Calculated properties

When a Cl atom (bonded to Si; accepting 2 H bonds from O; Cl-Si 2.25 Å) of intact adsorbed SiH2Cl2 on MgO(111) (hydroxylated, bridging OH: 13.1 nm⁻²) (coverage 1.09 per nm²) is calculated with r2SCAN+rVV10 (remark: at best metastable, as a reacted form is lower; a bond of the surface opens), the shortest d(H···A) of the accepted O–H···A hydrogen bonds is 2.21 Å and the z coordinate relative to the highest non-hydrogen atom of the slab without adsorbate is 2.7 Å.